{"formula": "ScMn2Si2 (scandium manganese silicide)", "sg": "I4/mmm", "case": "in the ErMn2Si2 lattice", "xc": "r2SCAN meta-GGA", "remark": "doubtful", "lowest q = 0 optical phonon frequency ν_opt (minus sign if imaginary) [cm⁻¹]": 170.6}
{"formula": "ScTe (scandium monotelluride)", "sg": "P63/mmc", "case": "at 1.5 GPa", "xc": "DFT (PBEsol)", "lowest q = 0 optical phonon frequency ν_opt (minus sign if imaginary) [cm⁻¹]": 79.71}
{"formula": "Li2TeF6", "sg": "P-31m", "xc": "LDA+U", "lowest q = 0 optical phonon frequency ν_opt (minus sign if imaginary) [cm⁻¹]": 69.39}
{"formula": "Cd2Zn2STe3", "sg": "Pm", "xc": "PET-OMat-S (machine-learned potential)", "lowest q = 0 optical phonon frequency ν_opt (minus sign if imaginary) [cm⁻¹]": 22.39}
{"formula": "Ru-Ni-Zn compound RuNi2Zn3", "sg": "P4/mmm", "xc": "MACE-MPA-0 (machine-learned potential)", "lowest q = 0 optical phonon frequency ν_opt (minus sign if imaginary) [cm⁻¹]": 106.2}
{"formula": "La-Co-Sn compound La2CoSn", "sg": "R3m", "case": "(11-20) plane strained biaxially by +1.6%, remaining dimensions unchanged", "xc": "r2SCAN meta-GGA", "lowest q = 0 optical phonon frequency ν_opt (minus sign if imaginary) [cm⁻¹]": 86.14}
{"formula": "LaNiRuSi2", "sg": "I-4m2", "xc": "DFT (PBEsol)", "lowest q = 0 optical phonon frequency ν_opt (minus sign if imaginary) [cm⁻¹]": 136.5, "e-ph resistivity at room temperature (I ∥ ab) [uOhm cm]": 25.95, "ρph(300 K) along c [uOhm cm]": 13.15, "electron-phonon interaction constant lambda": 0.273, "conduction-electron mean free path at room temperature [nm]": 8.363}
{"formula": "Zn5S2SeTe2", "sg": "R3m", "case": "under uniaxial strain of +1.5% in the [1-100] direction", "xc": "MACE-MPA-0+D3(BJ) (machine-learned potential)", "lowest q = 0 optical phonon frequency ν_opt (minus sign if imaginary) [cm⁻¹]": 26.89}